Formula	Symmetry	System	Functional	Remark	Result
surface reaction Co(C2H5)Cl_ads → CoCl_ads + C2H5_ads over Co(0001)	-	-	rev-vdW-DF2	-	TS Co···C distance (bond cleavage) 2.75 Å; magnitude of the TS imaginary frequency with the slab atoms held fixed 146 cm^-1; transition-state net Bader charge of the adsorbate -0.46 e; change in forward activation energy on including zero-point energy -0.03 eV
gas-phase reaction Co(acac)(cod) + H2 → CoH(cod) + Hacac	-	acac: acetylacetonato, cod: 1,5-cyclooctadiene	ωB97M-V//PBE0-D3(BJ)	not checked against measurements; the saddle lies below the separated products; a ground state's spin is unsure; oxidative addition wasn't searched	enthalpy of activation at 298 K (one step, relative to separated reactants) 112.5 kJ/mol; single-step Gibbs energy of the transition state relative to separated reactants at 298 K and 1 bar 148 kJ/mol; single-step Gibbs energy of the transition state relative to separated reactants at 500 K and 1 bar 173 kJ/mol; single-step Gibbs energy of the transition state relative to separated reactants at 700 K and 1 bar 200 kJ/mol
gaseous CH3N(CH2)CH2CH3	-	-	ωB97M-V//ωB97X-D3(BJ)	not checked against measurements; the ion is at best metastable	EA_adiab -0.33 eV
cubic Sb	Pm-3m, no. 221	r2SCAN-relaxed structure	r2SCAN + Boltzmann transport with a constant mean free path	this method missed its lab check; without dispersion, so weakly bound layers or chains may lie too far apart; the lattice has imaginary phonons at 295 K in one or more functionals; the bands' parts of the mean Hall coefficient nearly cancel, so unequal scattering could change even its sign	apparent carrier concentration from the magnitude of the mean Hall coefficient at 295 K 32.1 ×10²² cm⁻³; Hall mobility per nm of mean free path at 295 K 0.268 cm²/(V s)